Compound	Space group	Method	Result
monoclinic SnCuTeO6	C2/c, monoclinic	r²SCAN	nearest neighbours (Te–O) 1.91 Å; nearest neighbours (Cu–O) 1.99 Å; nearest neighbours (Sn–O) 2.01 Å
monoclinic AuSb3S	P2_1/m, monoclinic	r2SCAN+rVV10	nearest neighbours (Sb–S) 2.58 Å; nearest neighbours (Au–Sb) 2.72 Å
tetragonal Ga3PtSc4	P4/mmm, tetragonal	r²SCAN	nearest neighbours (Sc–Pt) 2.84 Å; nearest neighbours (Sc–Ga) 2.89 Å
PmYU2P4	P2/m	r²SCAN	nearest neighbours (U–P) 2.83 Å; nearest neighbours (Y–P) 2.86 Å; nearest neighbours (Pm–P) 2.90 Å
orthorhombic C3H10Cl2N2Pt	Pbcm, orthorhombic	r2SCAN+rVV10	nearest neighbours (N–H) 1.02 Å; nearest neighbours (H–C) 1.09 Å; nearest neighbours (N–Pt) 2.04 Å; nearest neighbours (H–Cl) 2.27 Å
YSi4B18C	C2/m	r²SCAN	nearest neighbours (B–C) 1.67 Å; nearest neighbours (B–B) 1.70 Å; nearest neighbours (Si–B) 1.99 Å; nearest neighbours (Si–Si) 2.32 Å; nearest neighbours (Y–B) 2.73 Å
monoclinic PbInO5As	C2/c, monoclinic	r²SCAN	nearest neighbours (As–O) 1.69 Å; nearest neighbours (In–O) 2.01 Å; nearest neighbours (Pb–O) 2.24 Å
tetragonal Pt2MgScCa	I-4m2, tetragonal	r²SCAN	nearest neighbours (Pt–Pt) 2.62 Å; nearest neighbours (Mg–Pt) 2.68 Å; nearest neighbours (Sc–Pt) 2.68 Å; nearest neighbours (Ca–Pt) 3.29 Å
tetragonal Ga5Mg2	I4/mmm, tetragonal	r²SCAN	nearest neighbours (Ga–Ga) 2.57 Å; nearest neighbours (Mg–Ga) 2.83 Å
monoclinic Co4YbO8	C2/m, monoclinic	r2SCAN+U	nearest neighbours (Co–O) 1.84 Å; nearest neighbours (Yb–O) 2.22 Å
monoclinic Sn2RhBa2	C2/m, monoclinic	r²SCAN	nearest neighbours (Rh–Sn) 2.70 Å; nearest neighbours (Ba–Sn) 3.47 Å; nearest neighbours (Ba–Rh) 3.48 Å
tetragonal Zn2RuY3	P4/mmm, tetragonal	r²SCAN	nearest neighbours (Y–Ru) 2.96 Å; nearest neighbours (Y–Zn) 3.06 Å
hexagonal europium disilicide	P6/mmm, hexagonal	r²SCAN	nearest neighbours (Si–Si) 2.34 Å; nearest neighbours (Eu–Si) 3.17 Å
tetragonal SnZnLa2	P4/mmm, tetragonal	r²SCAN	nearest neighbours (La–Sn) 3.36 Å; nearest neighbours (La–Zn) 3.36 Å
RbLiSnCl4	P21/m	r2SCAN+rVV10	nearest neighbours (Li–Cl) 2.24 Å; nearest neighbours (Sn–Cl) 2.64 Å; nearest neighbours (Rb–Cl) 3.19 Å
monoclinic ZnPd8Ni2	C2/m, monoclinic	r²SCAN	nearest neighbours (Ni–Pd) 2.59 Å; nearest neighbours (Pd–Zn) 2.65 Å